First-principles data

formula & symmetry & theory & shortest Sr–Cu bond length [Å] & shortest Ba–Cu bond length [Å] \\
\hline
Ba2SrCu & Cmcm & r²SCAN+rVV10 & 3.13 & 3.33 \\